| crystal | system | theory | remark | minimum Mg–O bond distance to the substrate [Å] | maximum Mg–O bond distance to the substrate [Å] | vertical offset Δz from the highest non-H atom of the pre-adsorption surface [Å] |
|---|---|---|---|---|---|---|
| amorphous InGaZnO$_{4}$ with a surface OH density of 6.9 nm⁻² | Mg atom (bonded to 5 O of the surface) of the adsorbed product of the step O-H* + O-Mg(C5H5)* → (O)2Mg* + CpH (earlier: MgCp2 binds at O-H and loses Cp as CpH), coverage 0.86 per nm² | r2SCAN+rVV10 | one small patch, and a learned potential made the glass; the surface is metastable, as it has a lower form; the product may have lower forms | 2.02 | 2.14 | -1.4 |